Calculated properties

Calculations on CNZr2 (space group #123) ((1+1) SL) with BLYP yield a product of resistivity and electron mean free path along the c direction of 11.22 10⁻¹⁶ Ω m².

With LDA, we obtain for ZrNbC2 (space group P4/mmm) (1 + 1 superlattice) a product of resistivity and electron mean free path along the c direction of 9.334 10⁻¹⁶ Ω m².

With PBEsol, we obtain for Hf2CO (space group R3m) a product of resistivity and electron mean free path along the c direction of 14.07 10⁻¹⁶ Ω m².

Calculations on hcp zinc (space group #194) (ε_biax = +2.4% in the (0001) plane, all other strains zero) with PBEsol yield a product of resistivity and electron mean free path along the c direction of 6.815 10⁻¹⁶ Ω m², an energy relative to the unstrained structure of 11.54 meV/atom and a ⟨σ_∥⟩ (tension positive) of 4.606 GPa.

Calculations on hexagonal rhenium diboride (at a pressure of 4 GPa) with PBEsol yield a product of resistivity and electron mean free path along the c direction of 6.106 10⁻¹⁶ Ω m².

Calculations on C2NbTaV (space group #160) with r2SCAN yield a product of resistivity and electron mean free path along the c direction of 11.00 10⁻¹⁶ Ω m².

With PBEsol, we obtain for ε-dititanium nitride (space group #136) a product of resistivity and electron mean free path along the c direction of 7.519 10⁻¹⁶ Ω m².

With r2SCAN, we obtain for beta-cobalt aluminide (-2% [001] uniaxial strain) a product of resistivity and electron mean free path along the c direction of 21.54 10⁻¹⁶ Ω m², an energy relative to the unstrained structure of 4.487 meV/atom and a uniaxial normal stress (compression negative) of -6.269 GPa.